Calculated properties

formula, space group, system, theory, remark, result
Ta4Ru5Zn, P4/mmm, -, r²SCAN, -, DOS near EF (about ±0.4 eV) 0.808 states/eV per atom
BaGa2Ge2, Cmcm, -, HSE06, -, DOS near EF (about ±0.4 eV) 0.121 states/eV per atom
Ta3In, Pm-3n, "silver dopant on an indium site, 1 out of 8", PBEsol, -, DOS near EF (about ±0.4 eV) 1.206 states/eV per atom
Ti3Te, Pm-3n, "neutral titanium-site vacancy, 32 atoms/cell", r2SCAN+SOC, -, DOS near EF (about ±0.4 eV) 1.207 states/eV per atom
Fe7Rh, Im-3m, "ruthenium dopant on a rhodium site, 1 out of 4", r²SCAN, -, DOS near EF (about ±0.4 eV) 0.686 states/eV per atom; near-EF spin polarization -53.02 %; net spin magnetisation per cell 80.23 μB; maximum site-projected spin moment 2.955 μB
Sr2Pt4Zn3Al, P-4m2, "Cu substituting for Pt (site 2 of 3), 12.5% Cu", LDA, -, DOS near EF (about ±0.4 eV) 0.390 states/eV per atom
HfZrI4Cl2, C2, -, rev-vdW-DF2, doubtful, DOS near EF (about ±0.4 eV) 0.542 states/eV per atom
Ta2WS5Se, Cm, "Te substituting for S (site 3 of 3), 1 in 20", r2SCAN+SOC, -, DOS near EF (about ±0.4 eV) 0.474 states/eV per atom
silver(II) sulphate, I-4, "selenium dopant on an oxygen site, 1 out of 16", r²SCAN, -, DOS near EF (about ±0.4 eV) 0.312 states/eV per atom
LaRuGe, P4/nmm, -, LDA, -, DOS near EF (about ±0.4 eV) 0.710 states/eV per atom
BaMoSbO6, P312, -, HSE12, -, DOS near EF (about ±0.4 eV) 0.191 states/eV per atom
Hf3FePt12, P4/mmm, "neutral hafnium-site vacancy (site 2 of 2), 32 atoms/cell", r²SCAN, -, DOS near EF (about ±0.4 eV) 0.553 states/eV per atom; near-EF spin polarization -3.94 %; net spin magnetisation per cell 10.13 μB; maximum site-projected spin moment 3.703 μB
antiperovskite MgCo3C, -, "lead dopant on a magnesium site, 1 out of 8", HSE06, doubtful, DOS near EF (about ±0.4 eV) 0.386 states/eV per atom; net spin magnetisation per cell 35.01 μB
ZrMo3S5Te3, P3m1, -, HSE06+D3(BJ), -, DOS near EF (about ±0.4 eV) 0.140 states/eV per atom; near-EF spin polarization 19.92 %; maximum site-projected spin moment 0.352 μB
ZrTiSe4, P2/m, "calcium dopant on a titanium site, 1 out of 4", rVV10, -, DOS near EF (about ±0.4 eV) 0.338 states/eV per atom
Mg6Rh2Pd, P-3m1, -, r²SCAN, -, DOS near EF (about ±0.4 eV) 0.319 states/eV per atom